Simulation summary

Task: estimate the r²SCAN result for an O atom (of a hydroxyl; neighbours Ga at 1.83 Å (which has 4 O), Zn at 2.01 Å (4 O); H at 0.975 Å; 0.97 Å from the defect) at interstitial H (charge -1; as a hydroxyl; nearest metals Ga at 2.3 Å, Zn at 2.4 Å, In at 2.6 Å, Zn at 2.9 Å and In at 3.0 Å) in low-density a-InGaZnO4 (ρ = 4.75 g/cm³) (remark: such values missed their lab check; a learned potential made the glass; metals trap two of the electrons, and in HSE06 such forms are almost never as stable as charge +1; the sign means little, as η is near 1).
Answer: quadrupole coupling C_Q of ¹⁷O 5.18 MHz and field-gradient asymmetry η 0.99